In5Ga2N7 [P21] / r²SCAN / incompressibility: 154 GPa
NbV3O10 [#4] / r²SCAN / incompressibility: 36 GPa
YScGa3 [#63] / r²SCAN / incompressibility: 82 GPa
monoclinic NiP2 / r²SCAN / incompressibility: 120 GPa